{"formula": "HfZrO4", "sg": "Pc", "case": "Sc on Hf's site next to a vacancy of O, on the O site with 2 Hf + 2 Zr neighbours at a mean 2.19 Å, net spin 0 μB at charge -1 and 1 μB at charge -2", "xc": "DD-r2SCAN", "remark": "the pair isn't bound at some charges; such values missed their lab check", "vertical optical ionization energy, electron to the conduction band, initial charge state -2 [eV]": 1.47}
{"formula": "anatase TiO2", "sg": "I41/amd", "case": "Ni on Ti's site, net spin 2 μB at charge +2 and 1 μB at charge +1", "xc": "r2SCAN meta-GGA", "remark": "the same atoms are lower as another defect; one charge would lose its carrier to a band; the host also self-traps holes; such energies were too low in their lab check", "vertical optical ionization energy, hole to the valence band, initial charge state +2 [eV]": 0.83}
{"formula": "c-indium sesquioxide", "case": "vacancy–Ga defect pair (V_In–Ga_In), on In bonded to 6 O at 2.19 Å on average and In bonded to 6 O at 2.19 Å on average, magnetization 1 μB per cell at charge 0 and 0 μB per cell at charge -1", "xc": "r2SCAN meta-GGA", "remark": "a lower electronic state was found; such energies were too low in their lab check", "vertical optical ionization energy, electron to the conduction band, initial charge state -1 [eV]": 1.24}
{"formula": "monoclinic hafnium dioxide", "case": "Cu–Sc defect pair (Cu_i–Sc_Hf), M_tot = 0 μ_B at q = +2, M_tot = 1 μ_B at q = +1", "xc": "HISS", "remark": "the host also self-traps holes; such values missed their lab check", "vertical optical ionization energy, hole to the valence band, initial charge state +2 [eV]": 2.42}
{"formula": "alpha-quartz silicon dioxide", "case": "Sn–S defect pair (Sn_Si–S_O), M_tot = 0 μ_B at q = 0, M_tot = 1 μ_B at q = -1", "xc": "HSE06 hybrid DFT", "remark": "such energies were too low in their lab check", "vertical optical ionization energy, electron to the conduction band, initial charge state -1 [eV]": 3.52, "classical (Franck-Condon) emission energy for radiative hole capture at charge -1 [eV]": 4.30}
{"formula": "beta-Si3N4", "sg": "P63/m", "case": "C on Si's site, net spin 1 μB at charge -1 and 0 μB at charge -2", "xc": "HSE06 hybrid DFT", "remark": "one charge is never the lowest (negative U); such energies were too low in their lab check", "vertical optical ionization energy, electron to the conduction band, initial charge state -2 [eV]": 3.54, "classical (Franck-Condon) emission energy for radiative hole capture at charge -2 [eV]": 2.23}
{"formula": "β-Ga2O3", "sg": "C2/m", "case": "K on Ga's site, on the Ga site with 4 O neighbours at a mean 1.84 Å, net spin 4 μB at charge +2 and 3 μB at charge +1, in a metastable form at charge +1", "xc": "HISS", "remark": "the same atoms are lower as another defect; the spin is unsure; the host also self-traps holes; such values missed their lab check", "vertical optical ionization energy, hole to the valence band, initial charge state +2 [eV]": 2.30}
{"formula": "monoclinic ZrO2", "sg": "P21/c", "case": "Au on Zr's site, net spin 1 μB at charge +2 and 0 μB at charge +1, in a metastable form at charge +1", "xc": "r2SCAN meta-GGA", "remark": "one charge would lose its carrier to a band; the host also self-traps holes; such energies were too low in their lab check", "vertical optical ionization energy, hole to the valence band, initial charge state +2 [eV]": 0.67}
{"formula": "IGZO", "sg": "P2/m", "case": "W–Hf defect pair (W_In–Hf_In), ordered cations, on the In site with 6 O neighbours (mean 2.19 Å) and the In site with 6 O neighbours (mean 2.19 Å), spin 1 μB at q = +3 and 2 μB at q = +2, metastable configuration at q = +3", "xc": "r2SCAN meta-GGA", "remark": "the pair isn't bound at some charges; such energies were too low in their lab check", "vertical optical ionization energy, electron to the conduction band, initial charge state +2 [eV]": 1.16, "classical (Franck-Condon) emission energy for radiative hole capture at charge +2 [eV]": 0.63}
{"formula": "cubic yttrium(III) oxide", "case": "Zr dopant on an Y site, 6-fold O-coordinated Y site, mean distance 2.28 Å, total magnetic moment 1 μB for q = 0 and 0 μB for q = -1, metastable configuration for q = 0", "xc": "r2SCAN meta-GGA", "remark": "such energies were too low in their lab check", "vertical optical ionization energy, electron to the conduction band, initial charge state -1 [eV]": 1.19}